Simulation summary

compound & symmetry & theory & shear modulus G [GPa] & E-modulus [GPa] & Poisson's ratio & theoretical density [g/cm3] & bulk modulus (K) [GPa] & universal anisotropy \\
\hline
lanthanum cobalt rhodium phosphide (La2CoRh4P3) & P-4m2 & DFT-r2SCAN & 65.0 & 172 & 0.32 & 8.25 & 160 & 0.29 \\
In1 O6 Rb1 Se2 & Pnma & DFT-r2SCAN & 20.6 & 51.8 & 0.26 & 4.40 & 29.6 & 1.8 \\
La3 Sb1 Te2 & C2/c & r2SCAN+rVV10 & 30.4 & 77.9 & 0.28 & 6.44 & 59.4 & 2.9 \\
topaz-type Al2GeO4F2 & - & DFT-r2SCAN & 95.4 & 235 & 0.23 & 4.16 & 144 & 0.13 \\
Fe3Ni2Pd & Cmmm & DFT-r2SCAN & 77.2 & 204 & 0.32 & 9.01 & 187 & 1.7 \\
Zr5Pd intermetallic & P4/mmm & DFT-r2SCAN & 36.5 & 97.9 & 0.34 & 7.19 & 103 & 2.3 \\
manganese tantalum sulfide (MnTa2S6) & C2/m & r2SCAN+rVV10 & 29.8 & 73.7 & 0.23 & 5.76 & 32.4 & 5.1 \\
titanium manganese silicide (TiMnSi2) & Pbam & DFT-r2SCAN & 122 & 290 & 0.19 & 5.01 & 155 & 0.04 \\
Cu2 Se2 Sn1 Te2 Zn1 & Fmm2 & r2SCAN+rVV10 & 24.8 & 65.3 & 0.32 & 5.91 & 59.9 & 0.84 \\
Al3 Cu2 Ni1 Sc1 Zr2 & Amm2 & DFT-r2SCAN & 66.9 & 171 & 0.28 & 5.60 & 127 & 0.84 \\
As1 Mn1 O6 V1 & P-31c & r2SCAN+U & 63.3 & 164 & 0.30 & 4.87 & 124 & 0.81 \\
SrCa14La intermetallic & P4/mmm & DFT-r2SCAN & 8.9 & 22.8 & 0.29 & 1.87 & 17.7 & 3.8 \\